{"formula": "Au4B", "sg": "R-3m", "xc": "SCAN", "remark": "doubtful: it includes the strain energy of another functional's geometry", "formation energy from the elements [eV per atom]": 0.23}
{"formula": "Ag2CaSiS4", "sg": "Pmn21", "xc": "r²SCAN", "unit cell dimension a [Å]": 8.524, "lattice parameter b [Å]": 6.729, "c lattice constant [Å]": 6.457, "mass per unit volume [g/cc]": 3.695, "average nearest-neighbour interatomic distance [Å]": 2.301, "distance from sulfur to the closest atom in its first coordination shell [Å]": 2.123}
{"formula": "Ca4HfPtO8", "sg": "P2/m", "case": "-3% biaxial strain in the (010) plane", "xc": "r²SCAN", "median optical transition energy [eV]": 8.287, "strain energy [meV/atom]": 21.62, "avg. in-plane stress (+ = tension) [GPa]": -8.967}
{"formula": "Y3CuSe6", "sg": "P-1, No. 2", "case": "+1% uniaxial strain along [001]", "xc": "GGA-PBEsol", "mean atomic volume [A^3/atom]": 24.1}